Relaxed structures from a DFT study of the aqueous cleavage of the Si-Si bond of Si(OH)3-SiH2F (a cluster model of silicon) by F⁻; 3 further explicit waters

They can include metastable forms and fragments. Learned potentials proposed many of the starting structures.

The reactants' complex (2 F, 11 H, 6 O and 2 Si atoms, charge -1, singlet), relaxed in B3LYP-D4 in a continuum of water:
21
pbc="F F F"
O 1.382 -0.662 -1.518
Si 0.014 0.183 -1.198
O -1.191 -0.733 -0.579
O 0.378 1.426 -0.182
Si -0.661 0.964 -3.302
F -1.963 1.951 -3.109
F -1.52 -0.747 1.931
O 2.502 -1.897 0.581
O -1.311 1.831 1.885
O 0.943 -1.113 2.658
H 1.827 -1.143 -0.764
H -1.338 -0.77 0.422
H -0.264 1.661 0.541
H 0.365 1.791 -3.989
H -1.107 -0.106 -4.231
H 1.927 -1.639 1.351
H 2.429 -2.862 0.524
H -2.162 2.228 1.647
H -1.491 0.853 1.984
H -0.011 -0.974 2.393
H 1.25 -0.244 2.955

The products' complex (2 F, 11 H, 6 O and 2 Si atoms, charge -1, singlet), relaxed in B3LYP-D4 in a continuum of water:
21
pbc="F F F"
O 1.76 0.469 -1.565
Si 0.636 1.402 -0.823
O 0.55 1.316 0.744
O 0.85 2.946 -1.359
Si -2.084 -1.351 -0.653
F -2.861 -2.721 -0.19
F -0.799 0.935 -1.489
O 2.232 -1.91 -0.339
O 1.106 -0.947 1.941
O -1.616 2.106 2.057
H -0.667 -1.733 -0.785
H 0.896 -0.053 1.522
H 0.959 3.089 -2.31
H -2.707 -0.966 -1.933
H -2.33 -0.381 0.429
H 1.942 -0.423 -1.167
H 1.633 -2.585 -0.691
H 1.746 -0.76 2.643
H 1.847 -1.664 0.544
H -0.81 1.804 1.544
H -2.282 1.426 1.881

An intermediate (2 F, 11 H, 6 O and 2 Si atoms, charge -1, singlet), relaxed in B3LYP-D4 in a continuum of water:
21
pbc="F F F"
O -1.237 0.682 -0.409
Si -0.658 -0.468 0.684
O 0.859 0.385 0.779
O 0.052 -1.87 0.06
Si -1.26 -0.381 2.944
F -0.134 0.325 3.932
F -2.272 -1.289 0.61
O -0.144 2.091 -2.494
O 2.262 1.068 -1.472
O 1.886 -1.663 -2.058
H -2.155 0.51 -0.668
H 1.492 -0.012 1.394
H -0.587 -2.583 -0.093
H -2.498 0.414 3.176
H -1.482 -1.722 3.551
H -0.552 1.623 -1.724
H -0.277 3.034 -2.313
H 1.807 0.844 -0.621
H 1.55 1.52 -1.974
H 1.242 -1.798 -1.328
H 2.107 -0.709 -1.977

An intermediate (2 F, 11 H, 6 O and 2 Si atoms, charge -1, singlet), relaxed in B3LYP-D4 in a continuum of water:
21
pbc="F F F"
O -0.632 -0.647 -2.512
Si -0.233 0.299 -1.265
O -0.271 -0.523 0.138
O -1.193 1.599 -1.339
Si 0.9 1.03 2.693
F 0.642 2.73 2.445
F 1.296 0.819 -1.45
O -0.828 3.635 0.345
O 0.083 -3.247 0.213
O 0.194 -3.181 -2.513
H -0.298 -1.588 -2.55
H 0.108 -0.063 0.991
H -1.064 2.353 -0.696
H 2.383 1.099 3.042
H 0.392 0.954 4.129
H -1.671 3.952 0.706
H -0.314 3.334 1.127
H -0.724 -3.663 0.554
H -0.085 -2.276 0.266
H 1.117 -3.284 -2.791
H 0.198 -3.335 -1.533

A reactant or product on its own (1 F, 5 H, 3 O and 2 Si atoms, singlet), relaxed in B3LYP-D4 in a continuum of water:
11
pbc="F F F"
O 0.742 -1.459 -1.174
Si 0.219 -0.601 0.128
O -0.886 -1.644 0.756
O 1.424 -0.22 1.176
Si -0.684 1.492 -0.43
F -1.944 1.254 -1.452
H 1.444 -1.086 -1.727
H -1.352 -1.399 1.57
H 1.987 -0.911 1.56
H -1.23 2.214 0.743
H 0.28 2.358 -1.15
